Simulation summary

crystal & symmetry & case & theory & result \\
\hline
TiVW₂ & Immm, #71 & (112) face & r2SCAN & surface energy 2.79 J m⁻² \\
CaNi₂Zn₃ & P6/mmm, #191 & - & r2SCAN & rigidity modulus 40 GPa; Young's modulus of elasticity 105 GPa \\